Computed values

compound	case	functional	remark	result
layered hexagonal GaN alloyed with La (4.17% of the cation sublattice), flat layers imposed	zero stress, one Ga46La2N48 special quasirandom structure (SQS)	DFT-r2SCAN	the same calculation in HSE06 missed its lab check	computed E_gap (counting any defect levels) 1.72 eV
polar Pca2₁ phase of ZrO2 with 3.12 cat.% Sr and 3.12 cat.% W	zero stress, one Zr30SrWO64 special quasirandom structure (SQS)	DFT-HSE06	not checked against measurements	computed E_gap (counting any defect levels) 4.12 eV
Ti-site co-substituted SrTiO3 perovskite (1 Sc + 1 Nb, 8-f.u. cell)	minimum-energy configuration among those examined, symmetry P1, at zero applied stress	DD-PBE0 on r²SCAN+rVV10 geometries	not checked against measurements; functionals give different space groups	computed E_gap 3.37 eV
GaN (wurtzite), Mg content 16.7% and Si content 16.7% of cation sites	(0001) thin film under 0% biaxial strain, one quasirandom Ga32Mg8Si8N48 supercell	DFT-PBEsol	the same calculation in HSE06 missed its lab check	computed E_gap (counting any defect levels) 1.62 eV
nonpolar Pbcn phase of HfO2 with 6.25% of the cations replaced by Al, 3.12% by Ce and 1.56% of the O atoms removed for charge neutrality	zero stress, one Hf29Al2CeO63 special quasirandom structure (SQS)	HSE06 on r²SCAN+rVV10 geometries	not checked against measurements	computed E_gap (counting any defect levels) 4.13 eV
Pca2₁ Hf0.5Zr0.5O2 with 12.5% Y on cation sites, compensated by vacancies on 3.12% of O sites	(001) thin film under +2% biaxial strain, one quasirandom Hf14Zr14Y4O62 supercell	DFT-PBEsol	not checked against measurements	computed E_gap (counting any defect levels) 3.70 eV
nonpolar Pbcn phase of HfO2 with 3.12% of the cations replaced by La, 3.12% by Al and 1.56% of the O atoms removed for charge neutrality	zero stress, one Hf30LaAlO63 special quasirandom structure (SQS)	HSE06 on r²SCAN+rVV10 geometries	not checked against measurements	computed E_gap (counting any defect levels) 5.00 eV
boron-doped wurtzite GaN (8.33% of cation sites)	film orientation (0001), biaxial strain -1%, one Ga44B4N48 SQS, switching path: uniform, via layered hexagonal	HSE06 on r²SCAN+rVV10 geometries	-	computed E_gap (at the transition state) 3.61 eV
Al,Ta co-doped antipolar orthorhombic Pbca Hf0.5Zr0.5O2 with 12.5% Al and 12.5% Ta on the cation sites	zero stress, one Hf12Zr12Al4Ta4O64 special quasirandom structure (SQS)	DFT (LDA)	not checked against measurements	computed E_gap (counting any defect levels) 3.42 eV
polar orthorhombic HfO2 (space group Pca2₁)	in-plane lattice fixed to the polar phase's (111) plane at -1% biaxial strain, most stable orientation of this phase	HSE06 on r²SCAN+rVV10 geometries	not checked against measurements	computed E_gap 6.15 eV
Pca2₁ ZrO2 with 6.25% Y on cation sites, compensated by vacancies on 1.56% of O sites	(001) thin film, in-plane biaxial strain 0%, one Zr30Y2O63 quasirandom supercell, homogeneous ferroelectric switching along the polar/spacer layer-exchange path	HSE06 on r²SCAN+rVV10 geometries	-	computed E_gap (at the transition state) 5.14 eV
ZrO2 with the monoclinic P21/c structure, Pb acceptors on 3.12% of the cation sublattice, O-site vacancies (1.56%) providing charge compensation	zero stress, one Zr31PbO63 special quasirandom structure (SQS)	HSE06 on r²SCAN+rVV10 geometries	not checked against measurements	computed E_gap (counting any defect levels) 4.04 eV
gadolinium-doped wurtzite AlN (33.3% of cation sites)	(0001) thin film under +1% biaxial strain, one quasirandom Al32Gd16N48 supercell	DFT (LDA)	the same calculation in HSE06 missed its lab check; 4f levels left out	computed E_gap (counting any defect levels) 2.41 eV
AbA-CaC-stacked bilayer of Janus H-MoSTe (S-Mo-Te, bottom to top) on WSe2	stacking listed bottom to top, anions in uppercase, layers strained to a common in-plane lattice constant	HSE06 on r²SCAN+rVV10 geometries	not checked against measurements	computed E_gap 0.75 eV
the 180° domain wall on (010) in polar orthorhombic (Pca21) Hf0.5Zr0.5O2	with the tetragonal pattern reversed and the polar layers in register, which is locally Pbca, cations ordered in planes that alternate along a	HSE06 on r²SCAN+rVV10 geometries	not checked against measurements	computed E_gap (of a single domain, on the supercell's k-mesh) 5.74 eV; computed E_gap (with the walls, on the supercell's k-mesh) 5.63 eV; VBM shift relative to a single domain -0.01 eV; CBM shift with respect to the single domain -0.12 eV
Ge-doped monoclinic Hf0.5Zr0.5O2 (P21/c) with 6.25% of cation sites substituted	polar-phase (111) in-plane lattice, ε_∥ = -2%, this phase in its lowest-energy epitaxial orientation, single quasirandom Hf15Zr15Ge2O64 supercell	HSE06 on r²SCAN+rVV10 geometries	not checked against measurements; the monoclinic phase is strongly distorted	computed E_gap (counting any defect levels) 5.72 eV
polar orthorhombic (Pca21) Hf0.5Zr0.5O2 with Lu on 18.8% of the cation sites and compensating vacancies on 4.69% of the O sites	stress-free, one quasi-random Hf13Zr13Lu6O61 cell	DFT (LDA)	not checked against measurements; the polar phase is strongly distorted	computed E_gap (counting any defect levels) 3.28 eV
(La, Al) co-doped Ruddlesden-Popper Sr3Ti2O7 (2 La on Sr sites and 2 Al on Ti sites per 2 formula units)	lowest arrangement found, stress-free, space group Cmcm	DD-PBE0 on r²SCAN+rVV10 geometries	not checked against measurements	computed E_gap 4.96 eV
polar orthorhombic Hf0.5Zr0.5O2 (space group 29) with a cation-site Si fraction of 6.25%	polar-phase (111) in-plane lattice, ε_∥ = -2%, this phase in its lowest-energy epitaxial orientation, single quasirandom Hf15Zr15Si2O64 supercell	DFT (LDA)	not checked against measurements	computed E_gap (counting any defect levels) 4.04 eV
tetragonal P42/nmc phase of HfO2 in which aluminum replaces 12.5% of the cations, filling consecutive cation planes normal to the polar phase's b axis one at a time, and 3.12% of the oxygen atoms are removed for charge balance	relaxed lattice, Hf28Al4O62 simulation cell	DFT-PBEsol	not checked against measurements	computed E_gap (counting any defect levels) 4.15 eV
layered hexagonal GaN alloyed with Y (8.33% of the cation sublattice), flat layers imposed	0% biaxial strain relative to the wurtzite phase's (0001) plane, one Ga44Y4N48 SQS cell	HSE06 on r²SCAN+rVV10 geometries	this method missed its lab check	computed E_gap (counting any defect levels) 3.08 eV
GaN (wurtzite), Sr content 8.33% and Zr content 8.33% of cation sites	zero stress, one Ga40Sr4Zr4N48 special quasirandom structure (SQS)	HSE06 on r²SCAN+rVV10 geometries	this method missed its lab check	computed E_gap (counting any defect levels) 2.65 eV
polar orthorhombic HfO2 (space group 29) with a cation-site Te fraction of 3.12%	stress-free, one Hf31TeO64 SQS, homogeneous ferroelectric reversal, oxygen shifting across the cation planes via the Pbcm phase	HSE06 on r²SCAN+rVV10 geometries	-	computed E_gap (at the transition state) 4.76 eV
Gd-doped, O-deficient tetragonal HfO2 (P42/nmc) with Gd on 6.25% of cation sites and compensating vacancies on 1.56% of O sites	polar-phase (001) in-plane lattice, ε_∥ = -2%, this phase in its lowest-energy epitaxial orientation, single quasirandom Hf30Gd2O63 supercell	DFT-PBEsol	not checked against measurements; 4f levels left out	computed E_gap (counting any defect levels) 4.21 eV